{"compound": "cadmium magnesium selenide (CdMgSe2)", "space_group": "No. 26", "method": "r2SCAN+SOC", "volume [Å³/atom]": 28}
{"compound": "intermetallic Pd2Cu3In3", "space_group": "No. 189", "method": "DFT-PBEsol", "calculated energy band gap [eV]": 0.0}
{"compound": "magnesium mercury telluride (MgHg2Te3)", "space_group": "No. 44", "method": "DFT-PBEsol", "volume [Å³/atom]": 34}
{"compound": "Si3C", "space_group": "No. 164", "system": "+1% uniaxial strain along [11-20]", "method": "DFT-PBEsol", "lowest zone-centre optic mode frequency (negative when imaginary) [1/cm]": 90.95}
{"compound": "intermetallic Ir2Cu2Ag", "space_group": "No. 12", "method": "HSE03", "calculated energy band gap [eV]": 0.0}
{"compound": "titanium niobium silicide (TiNbSi2)", "space_group": "No. 71", "system": "on the lattice of TiVSi2", "method": "DFT-PBEsol", "mean NN distance [Å]": 2.514, "mean Nb-site bond distance (CN = 12) [Å]": 2.685}
{"compound": "In3B2AsSb4", "space_group": "No. 160", "method": "DFT (r2SCAN)", "E_f [eV atom⁻¹]": 0.2}
{"compound": "B2 PdIn", "system": "-0.8% uniaxial strain along [110]", "method": "SevenNet-l3i5 (machine-learned potential)", "volume [Å³/atom]": 18}